First-principles data

amorphous In2O3, O atom (bonded to 3 In at 2.05 to 2.11 Å), defect-free, quenched sample 3
functional: HSE06 on r2SCAN geometries
remark: such values missed their lab check; a learned potential made the glass
¹⁷O C_Q: 5.39 MHz

elementary step *Al(CH3)2 + *RuF5 → *Al(CH3)2F + *RuF4 on the Ru(0001) surface
functional: RPBE//rev-vdW-DF2
remark: only an estimate, as no saddle converged; a reactant or product has no intact minimum; the top lies below the separated reactants or products
activation barrier with respect to the separately adsorbed reactants: -0.07 eV

a-In–Ga–Zn–O with cation ratio In:Ga:Zn = 1:3:6, O atom (bonded to 1 Ga and 3 Zn; to 1 Ga and 2 Zn without the defect; 3.31 Å from the defect) at an O vacancy (charge 0; the missing O was bonded to 1 Ga and 3 Zn; nearest metals Zn at 1.5 Å, Zn at 1.6 Å, Zn at 1.9 Å, Ga at 2.6 Å and Zn at 3.1 Å)
functional: HSE06 on r2SCAN geometries
remark: such values missed their lab check; a learned potential made the glass; includes a lasting rearrangement of the glass
¹⁷O C_Q: 4.55 MHz

solid Zn(C11H22N2OPS)2 (C11H22N2OPS has SMILES CC(C)P([S-])(=NC(=O)N1CCCC1)C(C)C), molecular crystal, space group P-1, Z = 2 in the primitive cell
functional: rev-vdW-DF2
remark: this method missed its lab check on differences between like compounds; this functional's sublimation energies depend on the pseudopotentials
E_sub (no ZPE or thermal corrections): 206.1 kJ/mol
molar enthalpy of sublimation at T = 298 K: 201.5 kJ/mol
static sublimation energy without molecular relaxation: 214.5 kJ/mol
single-molecule energy change on optimisation in vacuo from the solid-state geometry: -8.4 kJ/mol

a free-standing (010) film of 6 cation layers cut from polar orthorhombic (Pca21) ZrO2, polar axis c, with 2 × (O replaced by NH) on each face per 27 Å² cell
functional: one-shot HSE06 on r2SCAN+rVV10 orbitals and geometries
remark: not checked against measurements
surface energy (mean of both faces, relative to the crystal and free NH3 and H2O at 0 K): 2.75 J m-2
E_rel w.r.t. bulk monoclinic P21/c, NH3(g) and H2O(g) at 0 K: 829.5 meV per cation
total energy of the corresponding bulk phase relative to the bulk m-phase (P21/c): 62.4 meV per cation
surface functionalization energy per O replaced by NH (from the bare film, reactant NH3, byproduct H2O, negative if downhill): 0.839 eV

Ag on Ti's site in amorphous Ti35Al15N50, mean over sites
functional: r2SCAN meta-GGA
remark: a learned potential made the glass
QTAIM charge of Ag: 0.17 e
volume of the Bader basin of Ag: 18.0 Å3
m_Ag: 0.0 Bohr magnetons
nearest-neighbour distance from Ag: 2.24 Å

GaN (P63mc) with S on 2.78% of the N sites (1.2×10²¹ cm⁻³), periodic array of neutral dopants, at the undoped r2SCAN lattice, no spin-orbit coupling
functional: LAK on r2SCAN geometries
remark: not checked against measurements
cell volume times rms matrix element of the dopant potential between conduction states separated by 0.61 Å⁻¹ and lying 1.21 eV from the band edge: 39 eV Å³

the reaction Al(CH3)3Cl* → Al(CH3)2Cl* + CH3* on Al/Sc-terminated Al3Sc(111)
functional: rev-vdW-DF2
remark: this method puts whole depositions too far uphill; an adsorbate has partly split
reaction energy with each species adsorbed separately: -0.60 eV

cubic strontium titanium trioxide, Mo in an interstitial position (Mo(i))
functional: HSE06 hybrid DFT
remark: a lower state may be missing; a further charge may be stable; this method missed its lab check
highest thermodynamically stable charge state: 6 e
minimum stable charge q_min: 0.00 e

DEA reaction of an isolated Ga(CF3) molecule yielding Ga⁻ and neutral CF3
functional: CCSD(T)//ωB97X-D3(BJ)
remark: not checked against measurements; an atom's spin-orbit lowering may be too small
thermodynamic threshold energy at 0 K: 2.55 eV

Ni2TaGa in Fm-3m, geometry optimized at the r²SCAN level
functional: r2SCAN+SOC
remark: the lattice has imaginary phonons at 295 K in one or more functionals
G/A (ballistic) across (001): 0.586 ×10¹⁵ S/m²
G/A (ballistic) across (110): 0.609 ×10¹⁵ S/m²
G/A (ballistic) across (111): 0.636 ×10¹⁵ S/m²

CO2 on the dehydroxylated, siloxane-bridged α-quartz SiO2(0001) surface, intact molecule, surface coverage 0.70 nm^-2
functional: r2SCAN+rVV10
distortion energy of the surface on adsorption: 0.00 eV
adsorbate contribution to the deformation energy: 0.00 eV
interaction term of the adsorption energy, with adsorbate and surface in their deformed geometries: -0.22 eV
nonlocal correlation contribution to the adsorption energy (dispersion): -0.12 eV
adsorption-induced change in zero-point energy: 0.02 eV
ω_max of the adsorbate (harmonic): 2412 cm-1

atomic chlorine adsorbed on the clean (111) facet of Ni, 1.20/nm² coverage
functional: RPBE
d_min(Cl_ads-Ni_surf): 2.32 Å

Ti2Cu in I4/mmm
functional: RPBE
length of lattice vector a: 2.964 Å
lattice constant c: 10.880 Å
expt.: a = 2.943 Å (MoSi2 type)

loss of Cl⁻ from gaseous GaCl(PH3)⁻ to give Ga(PH3)
functional: ωB97M-V//ωB97X-D3(BJ)
remark: not checked against measurements
dissociation energy (T = 0 K): 1.31 eV

In2O3 (Ia-3) with Y on 6.25% of the In sites (1.9×10²¹ cm⁻³), periodic array of neutral dopants, site beside 6 O, at the undoped r2SCAN lattice, site symmetry 2, no spin-orbit coupling
functional: r2SCAN meta-GGA
remark: not checked against measurements; another form is close in energy, and other methods may prefer it
doping-induced shift of the lowest VBM-derived level: -0.104 eV
spectral weight w of the lowest-lying state split from the VB edge: 17 %
doping-induced shift of the second-lowest VBM-derived level: -0.014 eV
SW of the 2nd-lowest VBM sublevel: 76 %